DFT results

Zr$_{4}$NbC$_{5}$ (I4/mmm, No. 139), (110)-oriented surface, Zr$_{4}$NbC$_{5}$ termination above Zr$_{4}$NbC$_{5}$; r2SCAN; outward relaxation of surface Nb atoms relative to the slab center: -0.28 Å; outward relaxation of surface Zr atoms relative to the slab center: -0.06 Å
In7AlP8 (F-43m), (100) surface, ending in half a plane of In over 4 P; r²SCAN+rVV10; outward relaxation of surface In atoms relative to the slab center: -1.12 Å
BaZrSi$_{2}$O$_{7}$ (P2$_{1}$/c, No. 14), (010)-oriented surface, Zr termination above Ba; r2SCAN; outward relaxation of surface Zr atoms relative to the slab center: -0.56 Å
CaSc$_{4}$Pd$_{5}$ (P4/mmm, No. 123), (101)-oriented surface, a half-occupied layer of CaPd termination above ScPd; r2SCAN; outward relaxation of surface Ca atoms relative to the slab center: -0.10 Å; outward relaxation of surface Pd atoms relative to the slab center: -0.26 Å
yttrium oxide fluoride (Pnma, No. 62), (101)-oriented surface, Y termination above F; r2SCAN; outward relaxation of surface Y atoms relative to the slab center: -0.28 Å
cerium oxytelluride (I4/mmm, No. 139), (101)-oriented surface, a half-occupied layer of Te termination above O; r2SCAN; outward relaxation of surface Te atoms relative to the slab center: -0.26 Å
nickel disilicide (Cmce, No. 64), (201)-oriented surface, Si termination above Ni$_{2}$Si$_{2}$; r2SCAN; outward relaxation of surface Si atoms relative to the slab center: -0.14 Å
C$_{2}$H$_{5}$KN$_{3}$O$_{3}$PS$_{2}$ (P-1, No. 2), (1-10)-oriented surface, S termination above a half-occupied layer of H and HN; r²SCAN+rVV10; outward relaxation of surface S atoms relative to the slab center: 0.02 Å
Na2AuBi (Cmcm), (110) surface, ending in half a plane of Na over Bi; r²SCAN+rVV10; outward relaxation of surface Na atoms relative to the slab center: -0.66 Å
BaSr$_{3}$Ir (P2$_{1}$, No. 4), (100)-oriented surface, 2 Sr termination above Ir; r²SCAN+rVV10; outward relaxation of surface Sr atoms relative to the slab center: -0.09 Å
MgFe2O4 (Fd-3m), (310) surface, ending in half a plane of FeO2 over O; r²SCAN+U; outward relaxation of surface O atoms relative to the slab center: 0.00 Å; outward relaxation of surface Fe atoms relative to the slab center: -0.28 Å
Nb$_{4}$B$_{3}$C$_{2}$ (Cmcm, No. 63), (110)-oriented surface, Nb termination above Nb and C; r2SCAN; outward relaxation of surface Nb atoms relative to the slab center: -0.11 Å
BaZrN2 (P4/nmm), (101) surface, ending in Ba over N; r2SCAN; outward relaxation of surface Ba atoms relative to the slab center: -0.23 Å
C$_{32}$H$_{28}$CaO$_{14}$PbS$_{4}$ (C2/m, No. 12), (010)-oriented surface, 2 H termination above C$_{2}$S; r²SCAN+rVV10; outward relaxation of surface H atoms relative to the slab center: -0.55 Å
TeO2 (Pmc21), (110) surface, ending in O over TeO; r²SCAN+rVV10; outward relaxation of surface O atoms relative to the slab center: 0.38 Å
SrAl4O7 (Pmn21), (210) surface, ending in O over Al; r2SCAN; outward relaxation of surface O atoms relative to the slab center: 0.22 Å